Simulation summary

tungsten carbide (P-6m2), vacancy-mediated lanthanum diffusion, substitutional on the W site, paired with V_W by RPBE on r2SCAN geometries (remark: the same calculation in r2SCAN missed its lab check; may not be converged with the cell's size) -> diffusion activation energy at constant vacancy concentration 2.42 eV
the reactant complex of the gas-phase silylation Mo(N(CH3)2)4 + SiH2Cl2 → Mo(N(CH3)2)3(SiHCl2) + HN(CH3)2, singlet by PW6B95-D3(BJ)//ωB97X-D3(BJ) (remark: not checked against measurements) -> enthalpy relative to the separated reactants at 298 K -29.4 kJ mol⁻¹
a Si dangling bond (backed by two Si and one O) near the interface of SiO2 on Si(001), 1.2 Å into the Si from interface 1, total charge 0, reaction: Si-F + H2O → Si-OH + HF by r2SCAN+rVV10 (remark: one path at one site in one model; not checked against measurements) -> activation energy of the forward reaction 1.51 eV, backward barrier 1.10 eV, reaction energy (negative = exothermic) 0.41 eV
bond-breaking step HCOOH* → HCO* + OH* on Ru(10-15) with a pre-adsorbed (EtCp) layer of 1.8 nm⁻², simulation cell of 1.69 nm² in the surface plane by r2SCAN+rVV10//rev-vdW-DF2 (remark: the same calculation in rev-vdW-DF2 missed its lab check on clean surfaces' barriers; an adsorbed state may be short-lived) -> forward barrier Ea,fwd, referenced to the adsorbed reactant 0.57 eV
individual Hf adatom at the Ir(111) B-step with triangular microfacets by PBEsol -> step-foot site energy referenced to the terrace -1.018 eV
α-quartz SiO2 (P3221), Sn on Si's site next to interstitial Li, charge 0, spin 1/2, about C1 symmetry, nucleus: O with 1 Si at 1.60 Å, 1 Li at 1.83 Å and 1 Sn at 2.11 Å, 2.11 Å from the atom with the most spin by DD-PBE0 on HSE06 geometries -> ¹⁷O hyperfine coupling (Axx + Ayy + Azz)/3 -138 MHz, ¹⁷O anisotropic hfi parameter (A∥ − a)/2 -26.7 MHz, local spin population from Voronoi analysis 0.164 electrons
α-alumina (R-3c), F(O)–Zn(Al) center, lowest-energy configuration for each charge state by DD-r2SCAN (remark: not checked against measurements) -> relaxation volume for q = -2, EF at the VBM 11.5 Å^3, ΔV_rel (q = -2, EF = EC) -4.6 Å^3, strain derivative of the defect formation energy, dE_f/dε, for biaxial tension in the (001) plane, q = -2, EF at the VBM -531 meV/%, rate of change of the formation energy with uniaxial-stress tensile strain along [100], q = -2, Fermi energy at the valence band edge, lowest value over orientations -226 meV/%, strain coefficient of the formation energy (tension positive) for uniaxial loading along [100] with free lateral relaxation, most positive over orientations, charge -2, Fermi level at EV -167 meV/%
amorphous 2:1:2 indium-gallium-zinc oxide, In atom (bonded to 5 O at 2.14 to 2.25 Å), quenched sample no. 7, free of defects by HSE06 on r2SCAN geometries (remark: such values missed their lab check, which had only other elements; a learned potential made the glass) -> ¹¹⁵In quadrupole coupling C_Q (eQV_zz/h) 267 MHz
CuAu-I ordered In0.5Ga0.5As, point defect In(As), ordered alloy, lowest-energy configuration for each charge state by r2SCAN (remark: the spin is unsure; not checked against measurements) -> relaxation volume for q = +1, EF at the VBM 15.1 Å^3, ΔV_rel (q = +1, EF = EC) 30.5 Å^3, strain derivative of the defect formation energy, dE_f/dε, for biaxial tension in the (001) plane, q = +1, EF at the VBM -68 meV/%, minimum strain derivative of the defect formation energy over orientations, uniaxial tension along [100] of the tetragonal cell, charge state +1, Fermi level at the VBM -112 meV/%, upper limit over orientations of the formation energy vs. tensile strain slope, [100] uniaxial stress in the tetragonal setting, charge +1, Fermi energy at the valence band edge 45 meV/%
inward hopping of N atoms at the stepped (211) facet of Rh, weakest-bound atom of a 9.9 atoms/nm² N adlayer (7 per supercell), from its preferred adsorption site to its preferred subsurface site in the top 2.15 Å, others still adsorbed by RPBE on rescaled rev-vdW-DF2 geometries (remark: not checked against measurements; metastable, as a structure with two adatoms bonded lies lower; a whole plane shifted sideways, so it may depend on the slab's size) -> overall barrier height excluding zero-point energy 0.85 eV
hydroxylated monoclinic HfO2(001), with 7.6 bridging OH per nm², reaction O-H* + O-AlMe(OiPr)* → (O)2Al(OiPr)* + CH4 (later ligand exchange; following O-H* + AlMe2(OiPr) → O-AlMe(OiPr)* + CH4; the grafted Al is bonded to two O and one OH of the surface), periodic cell with a 1.06 nm² cross section by HSE06-D3(BJ)//r2SCAN+rVV10 (remark: r2SCAN+rVV10 missed its lab check on barriers) -> activation energy 1.00 eV, back-reaction barrier from the surface-bound products 1.16 eV
gallium phosphide, point defect Zr(Ga), spin magnetic moments of 1 and 2 μB in charge states 0 and -1, respectively by r2SCAN (remark: such barriers missed their lab check, and real ones can be far lower) -> classical thermal barrier for electron capture from the 1D configuration-coordinate model, starting charge state 0 0.11 eV, Marcus activation energy for electron capture by the defect in charge state 0 0.10 eV
fluorinated β-Ga2O3(010), with 11.6 F per nm², reaction Ga* + 3 F* + CF3COOH(g) → Ga vacancy + GaF2(CF3COO)(g) + HF(g) at a top Ga atom (originally bonded to 3 F and 2 O), 1.37 nm² cell by ωB97M-V//r2SCAN+rVV10 (remark: r2SCAN+rVV10 missed its lab check on which materials etch; the surface is metastable, as it has a lower form) -> net reaction energy per atom removed 4.59 eV
beta-PbF2 (111), reaction Pb* + 2 F* + C2H6(g) → Pb vacancy + PbF(C2H5)(g) + HF(g) at a top Pb atom (originally bonded to 7 F), lateral cell area of 1.35 nm² by HSE06-D3(BJ)//r2SCAN+rVV10 (remark: r2SCAN+rVV10 missed its lab check on which materials etch; may include a rearrangement of the surface; the vacancy's form may be peculiar to r2SCAN+rVV10) -> net reaction energy per atom removed 4.70 eV
third intermediate in the aqueous cleavage of the Si-O bond of SiF3-OSn(OH)3 (a cluster model of a silicate of Sn) by water, 3 further explicit waters, in pure water, associative path; at this point: adduct by B3LYP-D4/C-PCM -> Si–O_LG distance (LG: leaving group) 1.795 Å
vitreous TiSi2O6, one NH3 molecule, min.-energy site, 1 cell, d(center–nearest atom) = 2.3 Å in pristine glass, min. contact d(H···O) = 1.78 Å by r2SCAN on r2SCAN+rVV10 geometries (remark: not checked against measurements; a learned potential made the glass; bonds of the glass change; counted from a lower form of the glass) -> E_sol (vs. free gas, < 0 if bound) -1.12 eV
amorphous 1:3:6 indium-gallium-zinc oxide, Zn atom (neighbours O at 1.91, 1.95 and 2.08 Å; H at 1.71 Å; nearest metal Zn at 2.58 Å; 1.71 Å from the defect) at an O vacancy holding two H (charge 0; as two H on metals; the missing O was bonded to 4 Zn; nearest metals Zn at 1.8 Å, Zn at 2.1 Å, Zn at 2.4 Å, Zn at 2.8 Å and Ga at 3.4 Å) by r2SCAN (remark: such values missed their lab check; a learned potential made the glass) -> ⁶⁷Zn quadrupole coupling C_Q (eQV_zz/h) -21.6 MHz, electric field gradient asymmetry parameter 0.60
aqueous conversion of [CuF3(H2O)3] (octahedral, triplet) to [CuF3(H2O)2] (square pyramidal, singlet), atom balance closed with H2O(liq) by LC-ωPBE-D3(BJ)/SMD//B3LYP-D4 with no outer waters (remark: not checked against measurements) -> change in standard Gibbs free energy at 25 °C 8.3 kJ mol⁻¹
Al(CH3)2–Cl bond-breaking step Al(CH3)2Cl* → Al(CH3)2* + Cl* on Al-terminated RuAl(100) with 2.5 acac nm⁻² preadsorbed, 1.61 nm² cell, acac: acetylacetonate by RPBE//rev-vdW-DF2 (remark: the saddle has no imaginary mode on a rigid slab; any barrier to entering the layer is left out) -> transition-state energy referenced to the vapour-phase reactant 0.72 eV
bare wurtzite ZnO(10-10), Cl atom (in ClF2; bonded to 2 F, and to O of the surface) of reacted ClF3 (split into ClF2 (on O and Zn) and F (on Zn)), coverage 0.75 per nm² by PBEsol ΔSCF on r2SCAN+rVV10 geometries (remark: its lab check passed, but had no case like this; other products may be lower; less sure, as electrons probably drifted into a level that the hole pulls down; functionals disagree widely) -> binding energy Eb of the chlorine 2p3/2 level with respect to the vacuum level of the surface without adsorbates (calibrated to one measured line) 208.20 eV
aluminum nitride, point defect Ir(Al), charge -1, spin 3/2, about C3v symmetry, nucleus: Al with 4 N at 1.89 Å, 5.12 Å from the atom with the most spin by DD-PBE0 on HSE06 geometries (remark: the isotropic part lacks core polarization) -> isotropic hyperfine parameter a for ²⁷Al 3.05 MHz, ²⁷Al dipolar hyperfine coupling b (A∥ = a_iso + 2b) 0.37 MHz
tin-doped o-Hf0.5Zr0.5O2 (Pbcn), dopant content 6.25% of cation sites, +2% biaxial strain relative to the polar phase's (111) plane, lowest-energy orientation for this phase, one Hf15Zr15Sn2O64 SQS cell by PBEsol (remark: not checked against measurements) -> energy difference from the polar Pca2_1 film, E − E_film(Pca2_1) 44.9 meV per formula unit
surface reaction CH3CHCHC_ads → CH2CHCHC_ads + H_ads on tetragonal MoSi2(110) terminated by both Mo and Si atoms by optB88-vdW//rev-vdW-DF2 (remark: not checked against measurements) -> reaction energy E_rxn, non-interacting separate adsorbates 0.39 eV
CuPd (Pm-3m), under uniaxial tension along [100], all other stress components relaxed by r2SCAN (remark: past the first instability in r2SCAN) -> σ_true (tension, ε = 3.1%) 1.33 GPa, σ_true (tension, ε = 3.8%) 1.45 GPa, σ_true (tension, ε = 4.4%) 1.55 GPa, σ_true (tension, ε = 5%) 1.60 GPa, σ_true (tension, ε = 5.6%) 1.64 GPa, σ_true (tension, ε = 6.2%) 1.65 GPa
silicon, point defect Rh(i), charge +1, spin 1, about Td symmetry, nucleus: Si with 4 Si at 2.36 to 2.40 Å and 1 Rh at 2.75 Å, 2.75 Å from the atom with the most spin, mean of 6 alike by DD-PBE0 on HSE06 geometries -> local spin population from Voronoi analysis 0.031 electrons
zinc-blende silicon carbide, C(Si)–N(C) center, 3C polytype, charge 0, spin 1/2, about C3v symmetry, nucleus: Si with 4 C at 1.87 to 1.94 Å, 3.05 Å from the atom with the most spin, mean of 6 alike by r2SCAN on HSE06 geometries (remark: the isotropic part lacks core polarization) -> A_iso(²⁹Si) -13.5 MHz, b(²⁹Si) (A∥ = a + 2b) -2.06 MHz
amorphous indium gallium oxide with an atomic In:Ga ratio of 1:5, metal with the most spin at an O vacancy (charge +1) by HSE06 on r2SCAN geometries (remark: not checked against measurements; a learned potential made the glass; this method's Ga and In couplings were 30 to 70% too small in two measured radicals; the isotropic part lacks core polarization; such forms are almost never the stable ones; some sites may ionize in a larger cell; some sites aren't minima in HSE06) -> average isotropic hyperfine coupling of gallium-69 over 22 sites where that is Ga 2093 MHz, lowest isotropic hyperfine constant a_iso for ⁶⁹Ga of 22 sites where that is Ga 1134 MHz, max. A_iso(⁶⁹Ga) of 22 sites where that is Ga 4160 MHz, 1σ scatter of the ⁶⁹Ga Fermi contact term A_iso across 22 sites where that is Ga 853 MHz, isotropic ⁶⁹Ga hyperfine coupling (mean over the 19 sites where it's bonded to 3 O) 2160 MHz
w-Al0.67Sc0.33N(0001) capacitor (Pt(111) electrodes, shorted, V = 0), 8 cation planes thick, ordered alloy with zigzag chains of the rarer cation, fcc Pt strained to fit the film, abrupt single-domain model, polarized from bottom to top, with one N vacancy in the layer of cation plane 6 from the bottom, one per 55 Å², neutral cell by r2SCAN+rVV10 (remark: not checked against measurements) -> distance between the vacant site and its nearest Sc neighbour in the relaxed structure 2.09 Å, distance between the vacant site and its nearest Al neighbour in the relaxed structure 1.94 Å
rutile TiO2 with 3 Sb for Ti and 1 Li for Ti in 16 formula units, lowest arrangement found, stress-free, space group C2, the ideal rutile cell's axes a ≤ b by LDA (remark: the same calculation in PBEsol on the r2SCAN+rVV10 structure missed its lab check; the rutile cell can't hold a distortion that may lower it) -> optical dielectric constant along the a axis 6.13, relative permittivity at optical frequencies for E ∥ b 6.19, optical dielectric constant along the c axis 7.23
CNH on Si/Ti-terminated Ti5Si3(0001) by rev-vdW-DF2 (remark: this method missed its lab check; the program warned about an electronic state; an adsorbed atom has sunk below the surface) -> formation energy referenced to gas-phase CH4, NH3 and H2 -0.16 eV
hydroxylated anatase TiO2(001) with 4.7×10¹⁴ cm⁻² terminal OH groups, reaction OH* + phenol → OPh* + H2O (surface group's replacement), 1.28 nm² slab cell by transition-state theory on RPBE//r2SCAN+rVV10 (remark: not checked against measurements) -> log10 of the reaction rate per free site in s⁻¹ from the gas at 1 Torr and 100 °C -13.9, log10 of the reaction rate per free site in s⁻¹ from the gas at 1 Torr and 200 °C -11.0, log10 of the reaction rate per free site in s⁻¹ from the gas at 1 Torr and 300 °C -9.1, log10 of the reaction rate per free site in s⁻¹ from the gas at 1 Torr and 400 °C -7.7
the aqueous oxidation of the Ge-Si bond of GeH2(SiH3)-SiH3 (a cluster model of SiGe) by H2O2, 6 further explicit waters, etchant at 1 mol/L, multistep oxidation by LC-ωPBE-D3(BJ)/SMD//B3LYP-D4 (remark: this method missed its lab check) -> Gibbs free energy of the reactant complex relative to the separated reactants at 25 °C 26.7 kJ mol⁻¹, Gibbs free energy of the first transition state (Si-O bond formation) relative to the separated reactants at 25 °C 96.0 kJ mol⁻¹, relative Gibbs free energy of Int1 (bond unbroken, 25 °C, separated reactants = 0) 92.7 kJ mol⁻¹, ΔG of TS2 vs. separated reactants (Ge–Si cleavage, 25 °C) 148.1 kJ mol⁻¹, G_rel of Int2 (bond cleaved without replacement, T = 25 °C, isolated reactants as zero) 119.0 kJ mol⁻¹, Gibbs energy of the third transition state relative to the separated reactants (Ge-O forms, O-O breaks and H transfer, 25 °C) 149.9 kJ/mol